First-principles data

Crystal & Symmetry & Functional & Result \\
\hline
YScS₄ & P-1 & vdW-DF3-opt2 & calculated energy band gap 1.54 eV \\
Zn2CdAl2 & I4/mmm & HISS & V/N 18.3 Å^3/atom \\